Formula & System & Functional & Remark & Reaction enthalpy at 298 K [eV] \\
\hline
the reaction MoO2I2(g) + 2/9 (CH3)3CNH2(g) → Mo(s) + 8/9 CO2(g) + 1/9 N2(g) + 2/9 H2O(g) + 2 HI(g) & - & ωB97M-V with measured sublimation enthalpies & this method missed its lab check & -0.04 \\
reaction Ru(PhEt)(chd)(g) + 5/2 CH3OH(g) → Ru(s) + 7 C2H4(g) + 5/2 CO(g) & PhEt: ethylbenzene, chd: 1,3-cyclohexadiene & CCSD(T) with measured sublimation enthalpies & - & 4.11 \\